Computed values

a-InGaO (In:Ga = 3:1), In atom (bonded to 6 O at 2.10 to 2.48 Å), defect-free, quenched sample 2 / DFT-r2SCAN (remark: such values missed their lab check, which had only other elements; a learned potential made the glass) / indium-115 quadrupolar coupling C_Q: 229 MHz / quadrupolar asymmetry: 0.49
clean tungsten (110) surface, ordered monolayer of the amine C10H6F17N (R-NH2 → RNH2*, R = 1H,1H,2H,2H-perfluorodecyl), 2.83 molecules per nm², 1 per cell / optB88-vdW on rev-vdW-DF2 geometries (remark: not checked against measurements; noisy by about 0.05 eV) / bare-substrate work function: 5.08 eV
I atom elimination from HfI2 upon gas-phase electron capture to leave the HfI⁻ anion / r²SCAN-D4//ωB97X-D3(BJ) (remark: not checked against measurements; includes a large, rough spin-orbit shift) / 0 K thermochemical threshold energy: 2.95 eV
amorphous In-Zn oxide (In:Zn = 1:2), O atom (bonded to 1 In and 3 Zn; 3.67 Å from the defect) at an O vacancy (charge +2; the missing O was bonded to 3 In and 2 Zn; nearest metals Zn at 2.2 Å, In at 2.4 Å, In at 2.4 Å, Zn at 2.4 Å and In at 2.6 Å) / HSE06 on r²SCAN geometries (remark: such values missed their lab check; a learned potential made the glass) / ¹⁷O NMR quadrupolar coupling parameter C_Q: 2.30 MHz
the reaction NH3* → NH2* + H* on Ni(111) / r²SCAN+rVV10//rev-vdW-DF2 (remark: not checked against measurements) / reaction energy with each species adsorbed separately: -0.06 eV
alpha-quartz SiO2 [P3221], Hg on Si's site, net spin 1 μB at charge +1 and 0 μB at charge 0 / DFT-HSE06 (remark: it has rearranged away from the named sites; the same atoms are lower as another defect; such barriers missed their lab check, and real ones can be far lower) / classical barrier to hole trapping by the defect in charge state 0, from configuration-coordinate curves: 0.01 eV / Marcus barrier for hole capture in charge state 0: 0.01 eV
BSG dielectric containing four boron atoms per 15 silicon atoms (represented by Si30B8O72), reaction Si-O + HF → Si-F + H-O of one molecule with one Si-O bond, at one 1.63 Å bond picked for a low product, with the attacked Si bonded to 4 O, and the leaving O to 1 B and 1 Si at an angle of 137° to the bond, with the molecule beside it, before it reacts / r²SCAN+rVV10 (remark: the glass is a bond-switching model) / Bader effective charge of the Si being attacked: 3.26 e / AIM charge on the departing oxygen atom: -1.61 e / net Bader charge on the reacting molecule's F: -0.80 e / Bader charge on the transferred H atom: 0.76 e
the gas-phase dissociative electron attachment e⁻ + Cu(NHMe) → Cu⁻ + NHMe / ωB97M-V//ωB97X-D3(BJ) (remark: not checked against measurements) / 0 K thermochemical threshold energy: 1.06 eV
gaseous RuOBr, name: bromooxoruthenium / PBE0-D3(BJ)//ωB97X-D3(BJ) (remark: a ground state's spin is unsure) / electronic spin-state splitting E_doublet − E_quartet: 0.16 eV
low-density a-InGaZnO4 (ρ = 5.24 g/cm³), O vacancy (charge +1; the missing O was bonded to 2 Ga and 1 Zn; nearest metals Ga at 1.8 Å, Zn at 2.1 Å, Ga at 2.7 Å, Zn at 3.1 Å and Zn at 3.6 Å) / DFT-r2SCAN (remark: not checked against measurements; a learned potential made the glass; this form is never the stable one in HSE06) / standard deviation of the full EPR spectrum due to In, Ga and H hyperfine splittings: 108.6 mT / rms width of the whole ESR spectrum from In, Ga and H hyperfine coupling with the dominant nucleus omitted: 10.1 mT / PR_spin (fraction of cell, ≈170 atoms): 0.027
W(001)/Hf0.5Zr0.5O2 (orthorhombic)/W(001) + 6.0 O/nm², model's 26 W atoms bonded to 13 W in the electrode in a stack / PBEsol on r²SCAN geometries (remark: atoms' shifts narrowly missed their lab check; one small model of the interface; the stack has a lower, rebuilt form) / mean initial-state W 4f binding energy shift relative to the electrode-interior average: -0.15 eV / lowest initial-state W 4f chemical shift referenced to the mean peak position inside the electrode: -0.23 eV / highest tungsten 4f core-level binding-energy shift (initial state) from the average over the interior of the electrode: -0.06 eV
association complex formed by Al(CH3)2Cl and AlI3 in the gas phase before they exchange ligands to yield Al(CH3)2I and AlClI2, singlet / ωB97X-D3(BJ) / Al–Cl distance (bond formed in the reaction): 4.38 Å / Mayer bond order of the new Al–Cl bond made by the reaction: 0.00
4H-SiC [#186], complex of a F-on-C substitution and an O interstitial defect, 4H polytype, charge 0, spin 1/2, on the quasi-cubic site of C, about Cs symmetry, nucleus: Si with 1 F at 1.77 Å and 3 C at 1.84 to 1.85 Å, with the most spin, mean of 2 alike / DFT-HSE06 (remark: probably depends on the cell's size; the isotropic part lacks core polarization) / Si-29 contact hyperfine constant: -51.8 MHz / anisotropic ²⁹Si hyperfine constant b (A∥ = a + 2b): -19.4 MHz
F atom elimination from ZrOF2 upon gas-phase electron capture to leave the ZrOF⁻ anion / B2GP-PLYP-D3(BJ)//ωB97X-D3(BJ) (remark: not checked against measurements) / 0 K thermochemical threshold energy: 5.01 eV
ligand dissociation on Al/Ir-terminated IrAl(110) (*Ir(cyclo[CCHCHCHCH])(CO)2 → *Ir(CO)2 + *cyclo[CCHCHCHCH]) / rev-vdW-DF2 (remark: this method puts whole depositions too far uphill) / reaction energy with each species adsorbed separately: 0.54 eV
monoclinic HfO2, complex of a La-on-Hf substitution and a H interstitial defect, charge +1, spin 1/2, about C1 symmetry, nucleus: La with 7 O at 2.28 to 2.45 Å and 1 H at 2.85 Å, part of the defect, 2.34 Å from the atom with the most spin / PBEsol on HSE06 geometries / spin density integrated over the atom's Voronoi cell: 0.029 electrons